Q: What does r2SCAN meta-GGA give for the (11-20) surface of CrIr2Pd (R-3m) (6.7 Å film)?
A: The electronic DOS in a window of about ±0.2 eV centered on the Fermi energy is 1.101 states/eV per atom.

Task: estimate the r2SCAN meta-GGA result for Fe on the Ru site (Fe_Ru) in Co7 Ru1 Ta3 Ti1 (R3m, rhombohedral) (1 in 4).
Answer: electronic DOS in a window of about ±0.4 eV centered on the Fermi energy 1.050 states/eV per atom, DOS spin polarization near E_F -6.02 % and highest spin magnetic moment among all atomic sites 2.382 Bohr magnetons

Task: estimate the vdW-DF2 result for the (100) face of As2 Ba1 O8 V1 (C2/m, monoclinic) (4.1 Å film) (remark: doubtful: it includes the strain energy of another functional's geometry).
Answer: specific surface energy 1.0 J m-2

Q: What does DFT (PBEsol) give for a (11-20) surface slab of C1 Ta1 Ti1 Zn1 (about 9 Å thick (on the ordered crystal's own axes), with Zr for the outermost Ti)?
A: The work function φ is 3.0 eV.

Task: estimate the MACE-MPA-0 (machine-learned potential) result for Mn1 Ni3 Te4 (P-43m, cubic) (remark: not the ground state).
Answer: compression modulus 32 GPa

Q: What does r2SCAN meta-GGA give for Ti8Nb8Mo15Pb (Immm)?
A: The lattice constant a is 8.994 Å, the b is 9.132 Å and the lattice parameter c is 12.82 Å.

Q: What does r2SCAN meta-GGA give for the (001) surface of AgCuAu2Sn2 (Immm) (20.3 Å film)?
A: The work function φ is 4.6 eV.

Q: What does DFT (PBEsol) give for Re on the Nb site (Re_Nb) (12-fold site) in Nb5 Te4 (I4/m, tetragonal) (1 in 25)?
A: The electronic DOS in a window of about ±0.4 eV centered on the Fermi energy is 0.583 states/eV per atom.

Task: estimate the r2SCAN meta-GGA result for F substituting for N in LaRh2Si2N (I4/mmm) (1 in 5).
Answer: lattice constant a 4.076 Å, lattice parameter c 11.60 Å, average distance from the dopant site to its 2 nearest neighbors 2.289 Å and per-atom volume change ΔV/V_0 1.245 %

Q: What does WC give for a neutral Pb monovacancy (V_Pb) in Hf1 K2 Pb1 Se4 (P2/m, monoclinic) (32-atom cell, from the pure elements) (remark: doubtful: it includes the strain energy of another functional's geometry)?
A: The formation enthalpy is 2.9 eV.

Task: estimate the vdW-DF3-opt2 result for Ge1 Rh1 Sc1 (Pnma, orthorhombic).
Answer: electronic DOS in a window of about ±0.4 eV centered on the Fermi energy 0.499 states/eV per atom

Task: estimate the SevenNet-l3i5 (machine-learned potential) result for Ag1 Au1 In1 (I4mm, tetragonal).
Answer: cell volume per atom 20 Å3/atom